{"compound": "wurtzite Zn0.67Mg0.33O with Sn on 4.17% of the cation sites and compensating vacancies on 4.17% of the cation sites", "system": "stress-free, one quasi-random Zn28Mg16Sn2O48 cell, single domain", "method": "r2SCAN+rVV10", "remark": "functionals disagree widely", "clamped-ion piezoelectric constant e33 [C/m²]": -0.34, "internal-strain part of the piezoelectric constant e33 [C/m²]": 2.49}
{"compound": "wurtzite AlN with La on 33.3% of the cation sites", "system": "(0001) film at -2% biaxial strain, one quasi-random Al32La16N48 cell, single domain", "method": "r2SCAN+rVV10", "clamped-ion piezoelectric constant e33 [C/m²]": -0.80, "internal-strain part of the piezoelectric constant e33 [C/m²]": 1.56, "clamped-ion elastic constant C33 [GPa]": 352}
{"compound": "strontium-doped Hf0.5Zr0.5O2 in the polar Pca2_1 phase, Sr on 3.12% of cation sites with compensating V_O on 1.56% of O sites", "system": "(001)-oriented film, ε = +2% (biaxial), one Zr16Hf15SrO63 special quasirandom structure, monodomain, x1 along the long cell axis, x3 along P referenced to fluorite", "method": "r2SCAN+rVV10", "clamped-ion piezoelectric constant e33 [C/m²]": 0.55, "internal-strain part of the piezoelectric constant e33 [C/m²]": -2.65, "clamped-ion elastic constant C33 [GPa]": 408}
{"compound": "beryllium-doped HfO2 in the polar Pca2_1 phase, Be on 3.12% of cation sites with compensating V_O on 1.56% of O sites", "system": "(111)-oriented film, ε = +2% (biaxial), one Hf31BeO63 special quasirandom structure, monodomain, x1 along the long cell axis, x3 along P referenced to fluorite", "method": "r2SCAN+rVV10", "clamped-ion piezoelectric constant e33 [C/m²]": 0.55, "internal-strain part of the piezoelectric constant e33 [C/m²]": -2.29, "clamped-ion elastic constant C33 [GPa]": 440}
{"compound": "polar orthorhombic (Pca2_1) Hf0.5Zr0.5O2, Y on 3.12% of cation sites, Ga on 3.12% of cation sites, compensating O vacancies on 1.56% of O sites", "system": "stress-free, one Hf15Zr15YGaO63 SQS, monodomain, 1 = long axis, 3 = polarization direction with fluorite as the nonpolar reference", "method": "r2SCAN+rVV10", "clamped-ion piezoelectric constant e33 [C/m²]": 0.60, "internal-strain part of the piezoelectric constant e33 [C/m²]": -1.87, "clamped-ion elastic constant C33 [GPa]": 439}
{"compound": "scandium-doped Hf0.5Zr0.5O2 in the polar Pca2_1 phase, Sc on 12.5% of cation sites with compensating V_O on 3.12% of O sites", "system": "(111)-oriented film, ε = 0% (biaxial), one Hf14Zr14Sc4O62 special quasirandom structure, monodomain, x1 along the long cell axis, x3 along P referenced to fluorite", "method": "r2SCAN+rVV10", "remark": "functionals disagree widely", "clamped-ion piezoelectric constant e33 [C/m²]": 0.51, "internal-strain part of the piezoelectric constant e33 [C/m²]": -0.58}
{"compound": "wurtzite Al0.67Sc0.33N with Ga on 16.7% of the cation sites", "system": "(0001) film at +1% biaxial strain, one quasi-random Al24Sc16Ga8N48 cell, single domain", "method": "r2SCAN+rVV10", "clamped-ion piezoelectric constant e33 [C/m²]": -0.53, "internal-strain part of the piezoelectric constant e33 [C/m²]": 3.24, "clamped-ion elastic constant C33 [GPa]": 352}
{"compound": "w-GaN:B with B at 8.33% of cation sites", "system": "(0001)-oriented film at +1% biaxial strain, single Ga44B4N48 special quasirandom structure, monodomain", "method": "r2SCAN+rVV10", "clamped-ion piezoelectric constant e33 [C/m²]": -0.83, "internal-strain part of the piezoelectric constant e33 [C/m²]": 1.59, "clamped-ion elastic constant C33 [GPa]": 473}
{"compound": "Pca2₁ HfO2 with 3.12% Si on the cation sites", "system": "stress-free, one Hf31SiO64 SQS, monodomain, 1 = long axis, 3 = polarization direction with fluorite as the nonpolar reference", "method": "r2SCAN+rVV10", "clamped-ion piezoelectric constant e33 [C/m²]": 0.59, "internal-strain part of the piezoelectric constant e33 [C/m²]": -2.10, "clamped-ion elastic constant C33 [GPa]": 461}
{"compound": "lutetium-doped ZrO2 in the polar Pca2_1 phase, Lu on 6.25% of cation sites with compensating V_O on 1.56% of O sites", "system": "(001)-oriented film, ε = +2% (biaxial), one Zr30Lu2O63 special quasirandom structure, monodomain, x1 along the long cell axis, x3 along P referenced to fluorite", "method": "r2SCAN+rVV10", "clamped-ion piezoelectric constant e33 [C/m²]": 0.57, "internal-strain part of the piezoelectric constant e33 [C/m²]": -2.58, "clamped-ion elastic constant C33 [GPa]": 398}
{"compound": "Pca2₁ ZrO2 with 6.25% Ge on the cation sites", "system": "(001)-oriented film, ε = -1% (biaxial), one Zr30Ge2O64 special quasirandom structure, monodomain, x1 along the long cell axis, x3 along P referenced to fluorite", "method": "r2SCAN+rVV10", "clamped-ion piezoelectric constant e33 [C/m²]": 0.62, "internal-strain part of the piezoelectric constant e33 [C/m²]": -2.24, "clamped-ion elastic constant C33 [GPa]": 443}
{"compound": "w-AlN:In with In at 33.3% of cation sites", "system": "(0001)-oriented film at -2% biaxial strain, single Al32In16N48 special quasirandom structure, monodomain", "method": "r2SCAN+rVV10", "clamped-ion piezoelectric constant e33 [C/m²]": -0.68, "internal-strain part of the piezoelectric constant e33 [C/m²]": 1.68, "clamped-ion elastic constant C33 [GPa]": 459}
{"compound": "wurtzite Al0.75Sc0.25N co-doped with Mg on 4.17% of cation sites and O on 4.17% of anion sites", "system": "σ = 0, monodomain, single SQS configuration, Al34Sc12Mg2N46O2", "method": "r2SCAN+rVV10", "clamped-ion piezoelectric constant e33 [C/m²]": -0.47, "internal-strain part of the piezoelectric constant e33 [C/m²]": 2.81, "clamped-ion elastic constant C33 [GPa]": 379}
{"compound": "Pca2₁ Hf0.5Zr0.5O2 with 6.25% Ce on the cation sites", "system": "stress-free, one Hf15Zr15Ce2O64 SQS, monodomain, 1 = long axis, 3 = polarization direction with fluorite as the nonpolar reference", "method": "r2SCAN+rVV10", "clamped-ion piezoelectric constant e33 [C/m²]": 0.64, "internal-strain part of the piezoelectric constant e33 [C/m²]": -2.25, "clamped-ion elastic constant C33 [GPa]": 430}
{"compound": "beryllium-doped ZrO2 in the polar Pca2_1 phase, Be on 3.12% of cation sites with compensating V_O on 1.56% of O sites", "system": "(001)-oriented film, ε = 0% (biaxial), one Zr31BeO63 special quasirandom structure, monodomain, x1 along the long cell axis, x3 along P referenced to fluorite", "method": "r2SCAN+rVV10", "clamped-ion piezoelectric constant e33 [C/m²]": 0.63, "internal-strain part of the piezoelectric constant e33 [C/m²]": -3.02, "clamped-ion elastic constant C33 [GPa]": 422}
{"compound": "wurtzite Al0.67Sc0.33N with Y on 8.33% of the cation sites", "system": "(0001) film at 0% biaxial strain, one quasi-random Al28Sc16Y4N48 cell, single domain", "method": "r2SCAN+rVV10", "clamped-ion piezoelectric constant e33 [C/m²]": -0.49, "internal-strain part of the piezoelectric constant e33 [C/m²]": 3.09, "clamped-ion elastic constant C33 [GPa]": 345}
{"compound": "polar orthorhombic (Pca21) ZrO2 with Ga on 6.25% of the cation sites and compensating vacancies on 1.56% of the O sites", "system": "(111) film at +3% biaxial strain, one quasi-random Zr30Ga2O63 cell, single domain, axis 1 the long one and 3 along the polarization as counted from fluorite", "method": "r2SCAN+rVV10", "remark": "the polar phase is strongly distorted", "clamped-ion piezoelectric constant e33 [C/m²]": 0.45, "internal-strain part of the piezoelectric constant e33 [C/m²]": -1.68, "clamped-ion elastic constant C33 [GPa]": 417}
{"compound": "polar orthorhombic (Pca21) HfO2 with Dy on 18.8% of the cation sites and compensating vacancies on 4.69% of the O sites", "system": "stress-free, one quasi-random Hf26Dy6O61 cell, single domain, axis 1 the long one and 3 along the polarization as counted from fluorite", "method": "r2SCAN+rVV10", "remark": "the polar phase is strongly distorted", "clamped-ion piezoelectric constant e33 [C/m²]": 0.36, "internal-strain part of the piezoelectric constant e33 [C/m²]": -0.67, "clamped-ion elastic constant C33 [GPa]": 438}
{"compound": "wurtzite AlN with B on 16.7% of the cation sites, with the dopants filling adjacent basal planes in turn", "system": "stress-free, Al40B8N48 cell, single domain", "method": "r2SCAN+rVV10", "clamped-ion piezoelectric constant e33 [C/m²]": -0.47, "internal-strain part of the piezoelectric constant e33 [C/m²]": 2.06, "clamped-ion elastic constant C33 [GPa]": 516}
{"compound": "w-AlN:Sc with Sc at 25% of cation sites", "system": "(0001)-oriented film at -1% biaxial strain, single Al36Sc12N48 special quasirandom structure, monodomain", "method": "r2SCAN+rVV10", "clamped-ion piezoelectric constant e33 [C/m²]": -0.56, "internal-strain part of the piezoelectric constant e33 [C/m²]": 2.51, "clamped-ion elastic constant C33 [GPa]": 405}
{"compound": "polar orthorhombic (Pca2_1) Hf0.5Zr0.5O2, La on 12.5% of cation sites, Ge on 6.25% of cation sites, compensating O vacancies on 3.12% of O sites", "system": "stress-free, one Hf13Zr13La4Ge2O62 SQS, monodomain, 1 = long axis, 3 = polarization direction with fluorite as the nonpolar reference", "method": "r2SCAN+rVV10", "clamped-ion piezoelectric constant e33 [C/m²]": 0.47, "internal-strain part of the piezoelectric constant e33 [C/m²]": -0.96, "clamped-ion elastic constant C33 [GPa]": 406}
{"compound": "wurtzite AlN co-doped with Ca (8.33% of cation sites) and Hf (8.33% of cation sites)", "system": "(0001)-oriented film at -2% biaxial strain, single Al40Ca4Hf4N48 special quasirandom structure, monodomain", "method": "r2SCAN+rVV10", "clamped-ion piezoelectric constant e33 [C/m²]": -0.57, "internal-strain part of the piezoelectric constant e33 [C/m²]": 1.83, "clamped-ion elastic constant C33 [GPa]": 454}
{"compound": "polar orthorhombic (Pca21) Hf0.5Zr0.5O2 with Mg on 3.12% of the cation sites and compensating vacancies on 1.56% of the O sites", "system": "(001) film at -1% biaxial strain, one quasi-random Zr16Hf15MgO63 cell, single domain, axis 1 the long one and 3 along the polarization as counted from fluorite", "method": "r2SCAN+rVV10", "clamped-ion piezoelectric constant e33 [C/m²]": 0.62, "internal-strain part of the piezoelectric constant e33 [C/m²]": -1.63, "clamped-ion elastic constant C33 [GPa]": 442}
{"compound": "wurtzite AlN co-doped with Ti on 4.17% of cation sites and C on 4.17% of anion sites", "system": "σ = 0, monodomain, single SQS configuration, Al46Ti2C2N46", "method": "r2SCAN+rVV10", "clamped-ion piezoelectric constant e33 [C/m²]": -0.50, "internal-strain part of the piezoelectric constant e33 [C/m²]": 2.06, "clamped-ion elastic constant C33 [GPa]": 459}
{"compound": "polar orthorhombic (Pca21) ZrO2 with Y on 6.25% of the cation sites and compensating vacancies on 1.56% of the O sites", "system": "(111) film at -2% biaxial strain, one quasi-random Zr30Y2O63 cell, single domain, axis 1 the long one and 3 along the polarization as counted from fluorite", "method": "r2SCAN+rVV10", "clamped-ion piezoelectric constant e33 [C/m²]": 0.62, "internal-strain part of the piezoelectric constant e33 [C/m²]": -2.67, "clamped-ion elastic constant C33 [GPa]": 438}
{"compound": "polar orthorhombic ZrO2 (No. 29) with 3.12% of the anions replaced by N and 1.56% of the O sites vacant to balance charge", "system": "(001) film, ε_biaxial = 0%, Zr32O61N2 per cell, monodomain, long axis ∥ x_1, P (vs. fluorite) along +x_3", "method": "r2SCAN+rVV10", "clamped-ion piezoelectric constant e33 [C/m²]": 0.63, "internal-strain part of the piezoelectric constant e33 [C/m²]": -1.89, "clamped-ion elastic constant C33 [GPa]": 426}
{"compound": "w-ZnO:Ca with Ca at 41.7% of cation sites", "system": "σ = 0, monodomain, single SQS configuration, Zn28Ca20O48", "method": "r2SCAN+rVV10", "clamped-ion piezoelectric constant e33 [C/m²]": -0.39, "internal-strain part of the piezoelectric constant e33 [C/m²]": 2.73, "clamped-ion elastic constant C33 [GPa]": 212}
{"compound": "Pca2₁ HfO2 with 12.5% Ce on the cation sites", "system": "(111)-oriented film, ε = -2% (biaxial), one Hf28Ce4O64 special quasirandom structure, monodomain, x1 along the long cell axis, x3 along P referenced to fluorite", "method": "r2SCAN+rVV10", "clamped-ion piezoelectric constant e33 [C/m²]": 0.63, "internal-strain part of the piezoelectric constant e33 [C/m²]": -2.52, "clamped-ion elastic constant C33 [GPa]": 460}
{"compound": "w-AlN:B with B at 2.08% of cation sites", "system": "σ = 0, monodomain, single SQS configuration, Al47BN48", "method": "r2SCAN+rVV10", "clamped-ion piezoelectric constant e33 [C/m²]": -0.43, "internal-strain part of the piezoelectric constant e33 [C/m²]": 1.92, "clamped-ion elastic constant C33 [GPa]": 479}
{"compound": "polar orthorhombic (Pca21) ZrO2 with Ba on 6.25% of the cation sites and compensating vacancies on 3.12% of the O sites", "system": "(111) film at +2% biaxial strain, one quasi-random Zr30Ba2O62 cell, single domain, axis 1 the long one and 3 along the polarization as counted from fluorite", "method": "r2SCAN+rVV10", "remark": "the polar phase is strongly distorted", "clamped-ion piezoelectric constant e33 [C/m²]": 0.41, "internal-strain part of the piezoelectric constant e33 [C/m²]": -3.05, "clamped-ion elastic constant C33 [GPa]": 408}
{"compound": "w-Al0.75Sc0.25N:Gd with Gd at 2.08% of cation sites", "system": "σ = 0, monodomain, single SQS configuration, Al35Sc12GdN48", "method": "r2SCAN+rVV10", "clamped-ion piezoelectric constant e33 [C/m²]": -0.51, "internal-strain part of the piezoelectric constant e33 [C/m²]": 2.72, "clamped-ion elastic constant C33 [GPa]": 383}
{"compound": "wurtzite AlN with Ga on 16.7% of the cation sites", "system": "stress-free, one quasi-random Al40Ga8N48 cell, single domain", "method": "r2SCAN+rVV10", "clamped-ion piezoelectric constant e33 [C/m²]": -0.52, "internal-strain part of the piezoelectric constant e33 [C/m²]": 1.86, "clamped-ion elastic constant C33 [GPa]": 476}